Simulation summary

[rev-vdW-DF2] elementary step Co(CO)4* → Co(CO)3* + CO* over the Si termination of CoSi2(111) in the presence of preadsorbed chlorine (8.1 atoms/nm²), 1.12 nm² surface supercell (remark: the surface itself rearranges): dTS(Co-C), breaking bond = 2.84 Å, abs(ν_imag) at the TS, rigid slab = 91 1/cm, total net Bader charge of the adsorbed species in the TS geometry = 0.37 e, ZPE correction to Ea,fwd = -0.06 eV